First-principles data

harmonic transition-state theory on optB88-vdW//rev-vdW-DF2 run on dissociation of adsorbed CH₃CH₂I into adsorbed C₂H₅ and I on F-precovered Ru(0001) (11.8 F atoms per nm²), slab area 1.02 × 10⁻¹⁴ cm² per cell (remark: the same calculation in rev-vdW-DF2 missed its lab check on clean surfaces' barriers; the layer rearranges into a higher form than its reference, and a lower one may exist; the barrier may be far too high, as the path may not begin at the reactant's lowest pose; only an estimate, as no saddle converged) finished: log10(k_rev/s⁻¹) at 300 °C, per site at unit coverages = 0.4
harmonic transition-state theory on RPBE//rev-vdW-DF2 run on the reaction RhCp(CO)2* + H* → Rh(CO)2* + CpH* on Rh(100) (remark: the saddle is only one stage's, and another may be higher; DFT didn't follow the whole path) finished: log10(k_rev/s⁻¹) at 300 °C, per site at unit coverages = 2.3
harmonic transition-state theory on RPBE//rev-vdW-DF2 run on reaction Mo(PhMe)2* + O* → Mo(cyclo[C(CH2)CHCHCHCHCH])(PhMe)* + OH* on Mo(110) (remark: an adsorbate's ring lies on the surface, and has nearly left its metal) finished: log10(k_rev/s⁻¹) at 300 °C, per site at unit coverages = -6.5
harmonic transition-state theory on RPBE//rev-vdW-DF2 run on the reaction SiH3CH3* → SiH2CH3* + H* on Ni/Si-terminated NiSi(111) precovered with 1.3 iPr-amd per nm², 1.54 nm² cell, iPr-amd: N,N'-diisopropylacetamidinate (remark: only an estimate, as no saddle converged) finished: log10(k_rev/s⁻¹) at 300 °C, per site at unit coverages = 0.6, log10 γ (reaction probability per gas-phase collision with the surface, no blocking by the layer, 300 °C) = -13.0
harmonic transition-state theory on r²SCAN+rVV10//rev-vdW-DF2 run on reaction Ir(C2H4)2(acac)* + O* → Ir(CH3C(O)CHC(CH2)O)(C2H4)2* + OH* on Ir(100), acac: acetylacetonate (remark: the same calculation in rev-vdW-DF2 missed its lab check on barriers; a bond is so stretched that an adsorbate may be little more than its pieces) finished: log10(k_rev/s⁻¹) at 300 °C, per site at unit coverages = -2.7